Computed values

According to DFT (r2SCAN), paramontroseite VO2 (-2% isotropic strain within the (001) plane) has a lowest optical phonon at the zone centre (negative if imaginary) of 84.47 cm⁻¹. At the rVV10 level, Ga3TeSe2 [Cm] (-1% biaxial strain in the (001) plane) shows a lowest optical phonon at the zone centre (negative if imaginary) of 45.36 cm⁻¹. According to PET-OMat-S (machine-learned potential), Ni2Ge [P6_3/mmc] (+2% isotropic strain within the (0001) plane) has a volume of 12.2 Å³ per atom. At the PET-MAD-S 1.6 (machine-learned potential) level, RbAgZnSe2 [Cmme] shows a formation energy of -0.85 eV per atom. According to PET-OMat-S (machine-learned potential), LaAg3Ga [Cm] has a volume of 21.8 Å³ per atom. At the rVV10 level, SOCl2 [P2_1/m] (P = 2 GPa) shows a lowest optical phonon at the zone centre (negative if imaginary) of 58.86 cm⁻¹. At the HISS level, SnNbAsO6 [P312] shows a volume of 11.5 Å³ per atom. According to DFT (PBEsol), Rb2CsKAg4S4 [C2/m] (+2% biaxial strain in the (100) plane, other dimensions held) has an energy relative to the unstrained cell of 7.946 meV/atom and a mean in-plane stress, positive in tension of 2.291 GPa. According to hybrid DFT (HSE06), Cu2ZnPbS4 [I-42m] has a lowest optical phonon at the zone centre (negative if imaginary) of 68.95 cm⁻¹. At the DFT (PBEsol) level, CaAuCuGe2 [I-4m2] shows a lowest optical phonon at the zone centre (negative if imaginary) of 24.51 cm⁻¹, a resistivity from phonons at 300 K (in the basal plane) of 22.29 μΩ cm, a resistivity from phonons at 300 K (along c) of 11.67 μΩ cm, an electron-phonon coupling constant λ of 0.492 and an electrons' mean free path at 300 K of 7.971 nm. According to DFT (r2SCAN), Li3ClI2 [Imm2] has a volume of 28.3 Å³ per atom. At the DFT (r2SCAN) level, Cs2ThBr6 [P-3m1] shows a mean electronic relative permittivity of 3.015 and a long-wavelength refractive index (mean over directions) of 1.736.